Simulation summary

At the PBE0-D3(BJ)//ωB97X-D3(BJ) level, the gas-phase dissociative electron attachment e⁻ + Mo(NtBu)(OH)2 → Mo(OH)2⁻ + NtBu (remark: not checked against measurements; a ground state's spin is unsure) shows a thermochemical threshold at 0 K of 3.94 eV.

According to transition-state theory on optB88-vdW//r2SCAN+rVV10, MoOF4 adsorbed on a full inhibitor layer of butanethiol (bound by BuSH → C4H9S* + ½ H2; 5.9 per nm²) on bare molybdenum(110) (simulation cell cross-section 1.54 nm²) (remark: not checked against measurements; it binds more strongly between the inhibitors; rates may be too high at low temperature; the adsorbed precursor is ionized, so this holds only at about one per cell; with estimated vibrations) has an Arrhenius activation energy E$_{a}$,des for desorption of the intact molecule, T = 400 °C of 1.05 eV, a common logarithm of k$_{des}$ in s⁻¹ for the molecularly adsorbed species leaving intact at 250 °C of 5.8, a common logarithm of k$_{des}$ in s⁻¹ for the molecularly adsorbed species leaving intact at 400 °C of 8.1 and a common logarithm of k$_{des}$ in s⁻¹ for the molecularly adsorbed species leaving intact at 550 °C of 9.5.

At the B3LYP-D4/C-PCM level, the SiCN cluster model Si(CH$_{3}$)$_{2}$(NH$_{2}$)-NHSiH$_{3}$ in the intermediate state of its Si–N bond-breaking reaction with OH⁻ in water (3 further explicit waters, etchant at 1 mol/L, associative path; at this point: adduct) shows a length of the Si–N bond to the leaving group of 1.769 Å, a Si-O bond length (entering group) of 2.012 Å and a new bond–leaving group bond angle of 86 deg.

According to LDA on r2SCAN+rVV10 geometries, an unsupported orthorhombic TiO$_{2}$(100) film (α-PbO$_{2}$ type, Pbcn, 4 cation layers) (bare slab, Miller indices for a 4.5 × 5.5 × 4.9 Å cell) (remark: not checked against measurements) has a surface energy γ (mean of both faces) of 1.50 J m⁻² and a vacuum-level difference ΔE$_{vac}$ between the two sides (absolute value) of 0.00 eV.

At the LAK on r2SCAN geometries level, an O atom (bonded to 2 In and 2 Ga; 3.28 Å from the defect) at interstitial H (charge -1; as H on metal; nearest metals Ga at 1.6 Å, Ga at 2.1 Å, Ga at 3.1 Å, In at 3.2 Å and In at 3.2 Å) in amorphous InGaZnO_x (In/Ga/Zn molar ratio 3/1/1) (remark: such values missed their lab check; a learned potential made the glass; usually not the lowest form at this charge) shows a ¹⁷O quadrupole coupling constant (C_Q) of -2.09 MHz.

According to r2SCAN on r2SCAN+rVV10 geometries, a C atom (in C2H3O2; bonded to 2 O and C) of reacted acetic acid (split into C2H3O2 (on Hf) and H (on N)) on aminated m-HfO$_{2}$(001) with 3.8 bridging NH$_{2}$/nm² and 3.8 bridging OH/nm² (adsorption density 0.95 nm⁻²) (remark: the surface is metastable, as it has a lower form; other products may be lower) has a C Bader charge (ground state) of 1.64 e.

According to r²SCAN, Co on Ga's site in wurtzite GaN (space group P63mc) (net spin 5 μB at charge +1 and 4 μB at charge 0) (remark: such values missed their lab check) has a PL FWHM (0 K, electron capture, initial charge +1) of 0.37 eV.

According to r2SCAN on HSE06 geometries, interstitial Si in diamond cubic Si (space group Fd-3m) (charge +1, spin 1/2, about C3v symmetry, nucleus: Si with 4 Si at 2.35 to 2.39 Å, 5.19 Å from the atom with the most spin) (remark: this charge is never the stable one) has a Voronoi atomic spin population ρ of 0.017 electrons.